Simulation summary

Calculations on the gas-phase dissociation GaMe3(NHMe2) → GaMe3 + HNMe2 with ωB97M-V//ωB97X-D3(BJ) (remark: not checked against measurements) yield a bond cleavage energy at 0 K of 0.86 eV.
Calculations on GaN (P63mc) at a doping level of 1.2×10²¹ cm⁻³ (2.78% substitution of Ga by Ge) (periodic array of neutral dopants, at the undoped r2SCAN lattice, no spin-orbit coupling) with r2SCAN meta-GGA (remark: not checked against measurements) yield an electron Fermi energy referenced to the conduction band edge of 1.333 eV.
With ωB97M-V/SMD//B3LYP-D4 with 12 explicit outer waters, we obtain for [Hf(NH3)(OH)4(H2O)] dissolved in water (octahedral, singlet) a net intrinsic atomic orbital charge of the outer-sphere water molecules of -0.13 e.
Calculations on the reaction N-H* + Hf(OiPr)4 → N-Hf(OiPr)3* + iPrOH (Hf(OiPr)4 = tetraisopropoxohafnium) at a full inhibitor layer of acetylacetone (enol) (bound by Hacac + NH2* → C5H7O2* + NH3; 3.4 per nm²) on amorphous Si3N4 surface with 4.3 NH2 nm⁻² and 4.3 NH nm⁻² (1.16 nm² cell) with rev-vdW-DF2//r2SCAN+rVV10 (remark: not checked against measurements; from a constrained structure, not a true saddle; its edge-sharing tetrahedra may be unusually reactive; one patch of a glass that a learned potential made; the slab has a lower form) yield a saddle-point energy relative to the isolated reactants of 4.50 eV and a transition-state energy difference between the inhibited and uninhibited surfaces (inhibited − uninhibited, each at its best site) of 5.37 eV.
Calculations on the aqueous cleavage of the B-O bond of B(OH)2-OSi(OH)3 (a cluster model of borosilicate glass) by OH⁻ with N(CH3)4⁺ (3 further explicit waters, etchant at 1 mol/L, its parts already together, associative path) with ωB97M-V/SMD//B3LYP-D4 (remark: this method missed its lab check) yield a gas-phase electronic contribution to the activation free energy at 25 °C of 80.3 kJ mol⁻¹, a continuum solvation contribution to ΔG‡ at 25 °C of -39.3 kJ mol⁻¹, a vibrational zero-point term in the activation Gibbs energy at T = 25 °C of -4.1 kJ mol⁻¹, a thermal enthalpy contribution to the Gibbs free energy of activation at 25 °C of 1.2 kJ mol⁻¹ and an entropic contribution (−TΔS‡) to the Gibbs free energy of activation at 25 °C of -2.5 kJ mol⁻¹.
With PBEsol ΔSCF on r2SCAN+rVV10 geometries, we obtain for a C atom (in C9H21HfO3; bonded to 3 H and C; one of 6 alike) of the adsorbed product of the step O-H* + Hf(OiPr)4 → O-Hf(OiPr)3* + iPrOH on monoclinic HfO2(-111) hydroxylated to 2.3 bridged and 2.3 terminal OH groups/nm² (coverage 0.76 per nm²) (remark: not checked against measurements; the product may have lower forms) a core-level C 1s binding-energy shift (relative to C bonded to 3 H and C in gaseous Hf(OiPr)4) of -0.31 eV.
Calculations on P_Sn defect in a free-standing 1T-SnS2 monolayer with rev-vdW-DF2 (remark: such values missed their lab check) yield a (+2/+1) double donor level above the valence band of -0.83 eV, a (+2/+1) double donor level below the conduction band of 2.31 eV, a Fermi-level position of the +2/+1 charge-state transition, with the vacuum level as zero of -7.77 eV, a (+1/0) donor level above the valence band of 0.73 eV, a (+1/0) donor level below the conduction band of 0.76 eV and a Fermi-level position of the +1/0 charge-state transition, with the vacuum level as zero of -6.22 eV.
Calculations on the aqueous equilibrium [Mg(H2O)6]²⁺ + C3H2O4²⁻ ⇌ [Mg(C3H2O4)(H2O)4] + 2 H2O (ligand, in any protonation state: malonate) with r2SCAN-D4/SMD//B3LYP-D4 with no outer waters (remark: the same calculation in ωB97M-V/SMD missed its lab check; the method's mean absolute error on like measurements is 8.8 log units) yield a log10 of the stability constant at 25 °C of 11.4.
With ωB97M-V/SMD//B3LYP-D4, we obtain for the aqueous cleavage of the Si-Si bond of SiH(OH)-SiH2 in the ring SiH(OH)(SiH2)3 (a cluster model of amorphous silicon) by HF (3 further explicit waters, etchant at 1 mol/L, associative path) (remark: this method missed its lab check; the change with temperature is unreliable) a free energy of activation ΔG_act (80 °C, max. rise from reactants or any prior minimum) of 64.4 kJ mol⁻¹ and a per-bond log10 TST rate (rate in s⁻¹) for 1 M etchant at T = 80 °C of 3.3.
With ωB97M-V/C-PCM//B3LYP-D4, we obtain for hydrolytic Si–N scission mediated by aqueous H2SO4 in a Si(OH)3-NHSiH3 cluster representing silicon nitride (3 further explicit waters, etchant at 1 mol/L, its parts already together, an alternative to the lowest path found, associative path) (remark: this method missed its lab check; ωB97M-V's Si-N barriers are far below those from measured etch rates) a free energy of activation ΔG_act (25 °C, max. rise from reactants or any prior minimum) of 28.9 kJ mol⁻¹.
With ωB97M-V//ωB97X-D3(BJ), we obtain for gaseous Ru(CO)2(N2) (name: dicarbonyl(dinitrogen)ruthenium) a share of the attached electron's orbital in the relaxed anion not accounted for by the isolated atoms' occupied shells of 12 % and an rms radius of the added electron's orbital at the anion equilibrium geometry of 2.1 Å.
With B2GP-PLYP-D3(BJ)//ωB97X-D3(BJ), we obtain for the gas-phase dissociative electron attachment e⁻ + GaMe3(PH3) → GaMe3⁻ + PH3 (remark: not checked against measurements) a 0 K thermochemical limit for the reaction of 0.53 eV.